First-principles data

a-SiO$_2$ (4.1 OH/nm²), reaction [C11H19O2]* + Mo(CO)6 → [C11H19O2]Mo(CO)5* + CO at a full inhibitor layer of 2,2,6,6-tetramethyl-3,5-heptanedione (enol) (bound by Hthd + OH* → C11H19O2* + H2O; 1.4 per nm²), 1.45 nm² supercell; r2SCAN+rVV10 (remark: not checked against measurements; one patch of a glass that a learned potential made; the reference layer relaxed to a lower form; the slab has a lower form); final-state energy with products adsorbed, relative to reactants at infinite separation 0.88 eV; ΔE$_r$ for non-interacting reactants going to non-interacting products 1.04 eV